Simulation summary

- As4Cs4NiPt in Pnnm: HSE06 hybrid DFT theoretical minimum vertical gap between the valence and conduction bands 1.76 eV, theoretical band gap including spin-orbit coupling 1.52 eV
- N5O2Zr5 in C2/m: r2SCAN meta-GGA shear modulus 128 GPa, Young's modulus of elasticity 326 GPa
- InMg2Pt in P63/mmc: r2SCAN meta-GGA shear modulus 35 GPa, Young's modulus of elasticity 92 GPa
- BiOTi2 in Cmmm: r2SCAN meta-GGA weighted surface energy γ̄ (Wulff shape) 0.42 J/m2, Wulff area ratio A_{hkl}/A_total for the dominant form 67 %, flatness of the minimum-surface-energy crystal shape 4.16, elongation of the Wulff shape 1.07, degree of sphericity of the equilibrium crystal habit 0.66, ΔEf (5 nm particle) -1.328 eV atom⁻¹
- Ba4Nb11O22Rb in P4/mmm: r2SCAN meta-GGA theoretical electronic band gap 0.00 eV
- CoMn3MoN5 in P63mc, compare: mixture: RPBE RPBE band gap 0.00 eV
- Pd3Bi4 in C2/m: r2SCAN meta-GGA ΔEf -0.24 eV atom⁻¹
- InSb3Te6 in P21/m: HSE06+D3 volume per atom 31.4 Å³ per atom
- Al15N16Y in Pmm2: r2SCAN meta-GGA ΔEf -1.55 eV atom⁻¹
- La2ScAlO6 in P21/c: r2SCAN meta-GGA ρ 6.12 g/cc, ΔE vs. competing phases 17 meV per atom, cohesion energy 6.96 eV atom⁻¹
- Mg2O7V2 in P-3, (0001) slab: r2SCAN+rVV10 (remark: a learned potential puts a cut that couldn't be used 0.22 J/m² lower) semi-local DFT ionization potential (IP) 9.62 eV, semilocal electron affinity χ = E_vac − EC 7.28 eV
- BiMn3Pd6 in C2/m: r2SCAN meta-GGA site magnetic moment (max.) 4.18 μ_B, magnetic energy difference ΔE = E_other − EFM (lowest-energy other order) -125.6 meV per magnetic atom
- MgO6Zn5 in Cm: r2SCAN meta-GGA shear modulus 42 GPa, Young's modulus of elasticity 116 GPa
- Ag11O36V12 in C2: r2SCAN meta-GGA ρ 4.59 g/cc, density of states at the Fermi energy 0.25 per eV per atom
- ordered Hg0.25Zn3.75Ga0.5Al0.5S4Cl3 in P2: r2SCAN+rVV10 volume per atom 21.7 Å³ per atom
- Br4CsTb in P-1: r2SCAN+rVV10 volume per atom 34.6 Å³ per atom
- ordered Ba0.5Ca0.5O2 in P-1, spin polarisation off: PBE0 ΔEf -1.93 eV atom⁻¹
- N7Sc7Ta2 in P4/nmm: r2SCAN meta-GGA shear modulus 134 GPa, Young's modulus of elasticity 330 GPa
- CaTa2O6 in P42/mnm: r2SCAN meta-GGA ΔEf -3.22 eV atom⁻¹
- pyrite-type O2Sn in Pa-3: HSE06 hybrid DFT theoretical electronic band gap 2.55 eV; vs observed: O2Sn (phase not stated): band gap 3.5 eV (before swift heavy ion irradiation)
- O2Pb in Pnma: r2SCAN meta-GGA ρ 8.99 g/cc, ΔE vs. competing phases 65 meV per atom, cohesion energy 3.73 eV atom⁻¹; vs observed: O2Pb (P42/mnm): density 9640 kg/m³ (298 K), cohesive energy 232 kcal/mol
- C7Nb2Sc6 in C2, (101) slab: r2SCAN meta-GGA E_surf 1.63 J/m2
- AgCuPd2 in R-3m, (0001) slab: r2SCAN meta-GGA adsorption energy E_ads of O at the r2SCAN level 1.36 eV, r²SCAN adsorption energy of OH 0.62 eV, r2SCAN adsorption energy of O relative to that of OH 0.74 eV
- SmSn2O3Cl in P4/nmm: r2SCAN+rVV10 bulk modulus B0 54 GPa